compound & space group & functional & result \\
\hline
TiNi$_{4}$Zn & F$\bar{4}$3m & r2SCAN & ε$_{2}$^inter(0.5 eV) 168; ε$_{2}$^inter(0.75 eV) 65; ε$_{2}$^inter(1 eV) 44; ε$_{2}$^inter(1.25 eV) 54; ε$_{2}$^inter(1.5 eV) 38; ε$_{2}$^inter(2 eV) 21 \\
Sc$_{2}$Ni$_{3}$Al & P6$_{3}$/mmc & r2SCAN & ε$_{2}$^inter(3 eV) 11; ε$_{2}$^inter(5 eV) 5.6 \\
ordered Sr$_{0.5}$Ca$_{0.5}$PdGa & P$\bar{3}$m1 & r2SCAN & ε$_{2}$^inter(3 eV) 5.1; ε$_{2}$^inter(5 eV) 3.3 \\
ordered Ba$_{0.5}$Sr$_{0.5}$CuP & P$\bar{3}$m1 & r2SCAN & ε$_{2}$^inter(0.5 eV) 0.23; ε$_{2}$^inter(0.75 eV) 0.50; ε$_{2}$^inter(1 eV) 0.05; ε$_{2}$^inter(1.25 eV) 1.4; ε$_{2}$^inter(1.5 eV) 4.0; ε$_{2}$^inter(2 eV) 7.7 \\
NbPtSi & P$\bar{6}$2m & r2SCAN & ε$_{2}$^inter(0.5 eV) 44; ε$_{2}$^inter(0.75 eV) 31; ε$_{2}$^inter(1 eV) 29; ε$_{2}$^inter(1.25 eV) 37; ε$_{2}$^inter(1.5 eV) 23; ε$_{2}$^inter(2 eV) 20 \\
La$_{6}$Ru$_{2}$Zn & C2/m & r2SCAN & ε$_{2}$^inter(0.5 eV) 110; ε$_{2}$^inter(0.75 eV) 55; ε$_{2}$^inter(1 eV) 38; ε$_{2}$^inter(1.25 eV) 29; ε$_{2}$^inter(1.5 eV) 25; ε$_{2}$^inter(2 eV) 23 \\
Hf$_{3}$Ru$_{3}$Ge$_{2}$Si & P$\bar{6}$2m & r2SCAN & ε$_{2}$^inter(3 eV) 20; ε$_{2}$^inter(5 eV) 10 \\
Nb$_{5}$Ir & Cmmm & r2SCAN & ε$_{2}$^inter(3 eV) 17; ε$_{2}$^inter(5 eV) 17 \\
Na$_{3}$Ba$_{7}$Pt$_{2}$ & Cmmm & r2SCAN & ε$_{2}$^inter(0.5 eV) 42; ε$_{2}$^inter(0.75 eV) 27; ε$_{2}$^inter(1 eV) 24; ε$_{2}$^inter(1.25 eV) 17; ε$_{2}$^inter(1.5 eV) 13; ε$_{2}$^inter(2 eV) 4.4 \\
Mg$_{5}$HfRh$_{6}$ & Cmmm & r2SCAN & ε$_{2}$^inter(0.5 eV) 61; ε$_{2}$^inter(0.75 eV) 38; ε$_{2}$^inter(1 eV) 21; ε$_{2}$^inter(1.25 eV) 13; ε$_{2}$^inter(1.5 eV) 14; ε$_{2}$^inter(2 eV) 16 \\
Sr2Pt4GaGe3 & P-4m2 & r2SCAN & ε$_{2}$^inter(0.5 eV) 80; ε$_{2}$^inter(0.75 eV) 42; ε$_{2}$^inter(1 eV) 38; ε$_{2}$^inter(1.25 eV) 27; ε$_{2}$^inter(1.5 eV) 18; ε$_{2}$^inter(2 eV) 15 \\
La6RuRhIr2 intermetallic & R3 & r2SCAN & ε$_{2}$^inter(0.5 eV) 41; ε$_{2}$^inter(0.75 eV) 30; ε$_{2}$^inter(1 eV) 26; ε$_{2}$^inter(1.25 eV) 23; ε$_{2}$^inter(1.5 eV) 23; ε$_{2}$^inter(2 eV) 18 \\
HfZnSi & Pnma & r2SCAN & ε$_{2}$^inter(0.5 eV) 66; ε$_{2}$^inter(0.75 eV) 45; ε$_{2}$^inter(1 eV) 40; ε$_{2}$^inter(1.25 eV) 32; ε$_{2}$^inter(1.5 eV) 26; ε$_{2}$^inter(2 eV) 23 \\
Sc$_{5}$Mg$_{2}$Cu$_{2}$In & P4/mbm & r2SCAN & ε$_{2}$^inter(0.5 eV) 58; ε$_{2}$^inter(0.75 eV) 32; ε$_{2}$^inter(1 eV) 28; ε$_{2}$^inter(1.25 eV) 22; ε$_{2}$^inter(1.5 eV) 19; ε$_{2}$^inter(2 eV) 16 \\
Ca$_{5}$YZn$_{6}$ & Cmmm & r2SCAN & ε$_{2}$^inter(3 eV) 7.3; ε$_{2}$^inter(5 eV) 4.3 \\
Mg$_{5}$In$_{2}$Si$_{2}$ & Cmce & r2SCAN & ε$_{2}$^inter(3 eV) 17; ε$_{2}$^inter(5 eV) 3.3 \\
Sc$_{6}$In$_{2}$O & Fm$\bar{3}$m & r2SCAN & ε$_{2}$^inter(0.5 eV) 34; ε$_{2}$^inter(0.75 eV) 32; ε$_{2}$^inter(1 eV) 21; ε$_{2}$^inter(1.25 eV) 26; ε$_{2}$^inter(1.5 eV) 23; ε$_{2}$^inter(2 eV) 18 \\
Sr2InAl & P4/mmm & r2SCAN & ε$_{2}$^inter(0.5 eV) 16; ε$_{2}$^inter(0.75 eV) 14; ε$_{2}$^inter(1 eV) 13; ε$_{2}$^inter(1.25 eV) 16; ε$_{2}$^inter(1.5 eV) 18; ε$_{2}$^inter(2 eV) 12 \\
Ni$_{3}$ZnGa$_{3}$ & R$\bar{3}$m & r2SCAN & ε$_{2}$^inter(0.5 eV) 40; ε$_{2}$^inter(0.75 eV) 21; ε$_{2}$^inter(1 eV) 15; ε$_{2}$^inter(1.25 eV) 8.8; ε$_{2}$^inter(1.5 eV) 6.5; ε$_{2}$^inter(2 eV) 8.2 \\
Sr2BiO4 & Pbam & r2SCAN & ε$_{2}$^inter(0.5 eV) 0.01; ε$_{2}$^inter(0.75 eV) 0.00; ε$_{2}$^inter(1 eV) 0.00; ε$_{2}$^inter(1.25 eV) 0.00; ε$_{2}$^inter(1.5 eV) 0.00; ε$_{2}$^inter(2 eV) 0.01 \\
BaPd$_{6}$In$_{6}$ & Immm & r2SCAN & ε$_{2}$^inter(3 eV) 9.3; ε$_{2}$^inter(5 eV) 5.7 \\
Ba$_{2}$InIrO$_{6}$ & Fm$\bar{3}$m & r2SCAN & ε$_{2}$^inter(3 eV) 3.3; ε$_{2}$^inter(5 eV) 2.5 \\
Cu$_{4}$ZnGe & Cmcm & r2SCAN & ε$_{2}$^inter(0.5 eV) 135; ε$_{2}$^inter(0.75 eV) 60; ε$_{2}$^inter(1 eV) 36; ε$_{2}$^inter(1.25 eV) 25; ε$_{2}$^inter(1.5 eV) 21; ε$_{2}$^inter(2 eV) 14 \\
Sr4AgIn12 & Im-3m & r2SCAN & ε$_{2}$^inter(0.5 eV) 126; ε$_{2}$^inter(0.75 eV) 99; ε$_{2}$^inter(1 eV) 50; ε$_{2}$^inter(1.25 eV) 40; ε$_{2}$^inter(1.5 eV) 29; ε$_{2}$^inter(2 eV) 15 \\
Y3MgAl8 & P3m1 & r2SCAN & ε$_{2}$^inter(3 eV) 19; ε$_{2}$^inter(5 eV) 6.4 \\
YMgPd$_{4}$ & F$\bar{4}$3m & r2SCAN & ε$_{2}$^inter(0.5 eV) 67; ε$_{2}$^inter(0.75 eV) 62; ε$_{2}$^inter(1 eV) 55; ε$_{2}$^inter(1.25 eV) 32; ε$_{2}$^inter(1.5 eV) 22; ε$_{2}$^inter(2 eV) 19 \\
ZrNi$_{2}$Si$_{2}$ & P4/nmm & r2SCAN & ε$_{2}$^inter(3 eV) 16; ε$_{2}$^inter(5 eV) 9.3 \\
Sr$_{2}$NiCu$_{3}$Sb$_{4}$ & P$\bar{4}$m2 & r2SCAN & ε$_{2}$^inter(3 eV) 10; ε$_{2}$^inter(5 eV) 7.7 \\
La2NiRh & Fm-3m & r2SCAN & ε$_{2}$^inter(0.5 eV) 3.8; ε$_{2}$^inter(0.75 eV) 24; ε$_{2}$^inter(1 eV) 29; ε$_{2}$^inter(1.25 eV) 26; ε$_{2}$^inter(1.5 eV) 23; ε$_{2}$^inter(2 eV) 22 \\
Mg$_{8}$Pt$_{2}$Au & Immm & r2SCAN & ε$_{2}$^inter(3 eV) 8.2; ε$_{2}$^inter(5 eV) 3.0 \\
Ni$_{3}$Cu & Pmmm & r2SCAN & ε$_{2}$^inter(0.5 eV) 93; ε$_{2}$^inter(0.75 eV) 55; ε$_{2}$^inter(1 eV) 36; ε$_{2}$^inter(1.25 eV) 30; ε$_{2}$^inter(1.5 eV) 26; ε$_{2}$^inter(2 eV) 16 \\
Sc$_{5}$SbSe$_{5}$ & C2/m & r2SCAN & ε$_{2}$^inter(0.5 eV) 15; ε$_{2}$^inter(0.75 eV) 7.4; ε$_{2}$^inter(1 eV) 3.9; ε$_{2}$^inter(1.25 eV) 2.3; ε$_{2}$^inter(1.5 eV) 2.1; ε$_{2}$^inter(2 eV) 3.4 \\